DFT results

r2SCAN0 predicts that Ba4SrZr5O15 (space group No. 65) has a calculated smallest valence-to-conduction band gap at the same k-point of 5.967 eV.

Measurements on BPO4 (I-4) find a = 4.341, c = 6.653 Å (H0_7) and a density of 2.81 g/cm³. DFT-r2SCAN gives cristobalite-type boron orthophosphate a lattice parameter along the a axis of 4.352 Å, a c-axis lattice parameter of 6.659 Å, a crystal density of 2.786 g/cm³ and a ⟨dNN⟩ of 1.474 Å.

DFT-PBEsol predicts that In3GaAl2P6 (space group P3m1) (+2.25% shear strain between [11-20] and [0001]) has a harmonic mean of the directional hole effective masses of 0.247 m_0, an E_strain of 1.209 meV atom⁻¹ and a shear stress τ of 0.756 GPa.

DFT-r2SCAN predicts that Cd2MnWO6 (space group No. 225) has a net magnetic moment μ of 0.00 Bohr magnetons per atom.